| Crystal | Symmetry | System | Theory | Remark | Result |
|---|---|---|---|---|---|
| WRh3 | P6_3/mmc | substitutional Mo on the W site, site fraction 1/6 | r2SCAN+rVV10 | - | N(E) within ~0.4 eV of EF 0.694 states/eV per atom |
| FeNi2O4 | Fd-3m | - | TPSS | - | N(E) within ~0.4 eV of EF 0.720 states/eV per atom; spin polarization near the Fermi level 30.07 %; maximum local spin moment 3.757 μB |
| bismuth-I | - | - | r2SCAN+SOC | doubtful | N(E) within ~0.4 eV of EF 0.158 states/eV per atom |
| CaLa13Zr2 | Amm2 | intermediate defect pair | HSEsol | - | N(E) within ~0.4 eV of EF 1.226 states/eV per atom |
| BaMnAl3 | Pm-3m | K substituting for Ba, 1 in 8 | r2SCAN+rVV10+SOC | - | N(E) within ~0.4 eV of EF 0.397 states/eV per atom |
| Ti7VSi8 | Pmmm | substitutional Hf on the Ti site (site 5 of 5), Hf doping level: 7.14% | vdW-DF2 | - | N(E) within ~0.4 eV of EF 0.648 states/eV per atom |
| AuAl | P-6m2 | substitutional Sn on the Al site, site fraction 1/12 | optB88-vdW | - | N(E) within ~0.4 eV of EF 0.281 states/eV per atom |
| Cu3Ge (copper germanide) | P6_3/mmc | substitutional Li on the Cu site, site fraction 1/18 | GGA-PBEsol | - | N(E) within ~0.4 eV of EF 0.270 states/eV per atom |